Calculated properties

At the LDA level, cubic Si₃As₄ in P4̄3m, No. 215 shows a Voigt-Reuss-Hill Poisson ratio ν_VRH of 0.237, a longitudinal acoustic velocity (polycrystalline average) of 5.360 km/s, a vt (polycrystal) of 3.146 km/s and a Debye temperature derived from elastic moduli of 378.0 K.
At the PBE level, rock-salt HfC in Fm-3m shows a Voigt-Reuss-Hill Poisson ratio ν_VRH of 0.194, a longitudinal acoustic velocity (polycrystalline average) of 6.215 km/s, a vt (polycrystal) of 3.829 km/s and a Debye temperature derived from elastic moduli of 541.3 K. Experiment gives it a Poisson's ratio of 0.17 (298 K) and a Debye temperature of 461 K (NaCl type, 298 K, diffraction, X-ray Debye-Waller factors).